First-principles data

| crystal | system | method | remark | net Ru GPC at 100 °C [atoms/nm²] |
|---|---|---|---|---|
| thermal atomic layer deposition of Ru on Ru(0001) from RuO4 and N2H4, with RuO4 dosed first | doses: 10 Pa for 2 s then 100 Pa for 10 s, with 5 s purges | a mean-field microkinetic model on rev-vdW-DF2 (worse than guessing on published processes) | this model missed its lab check; no growth of Ru, with solid RuO2 favoured; that may be false, as this functional puts deposition too far uphill; not yet steady | 0.025 |